DFT results

anatase (titanium dioxide), vanadium replacing Ti, charge +2, spin 1/2, about C1 symmetry, nucleus: Ti with 6 O at 1.88 to 2.23 Å, 2.23 Å from the atom with the most spin by HSE06 (remark: not checked against measurements; a lower, rearranged state exists; the sign means little, as η is near 1) => e²qQ/h of ⁴⁷Ti 24.0 MHz, quadrupolar asymmetry parameter ηQ 0.92
wurtzite AlN (P63mc), Ga on Al's site next to Ti on Al's site, charge 0, spin 1/2, about C1 symmetry, nucleus: Ti with 4 N at 1.96 to 2.05 Å, part of the defect and with the most spin by HSE06 (remark: not checked against measurements) => e²qQ/h of ⁴⁷Ti -35.9 MHz, quadrupolar asymmetry parameter ηQ 0.82